Calculated properties

Formula	Space group	Functional	Result
OSnTi6	P6_3/m	r2SCAN	ρ_calc 5.50 g/cm³; cohesive energy E_c 5.15 eV atom⁻¹; total density of states (TDOS) at E_F 0.609 per eV per atom
film of W(110) [Im-3m] on orthorhombic Ni2Si(100)	-	r²SCAN+rVV10	ideal work of separation 4.83 J/m2; shortest interatomic distance across the interface 2.37 Å; CPD 0.418 eV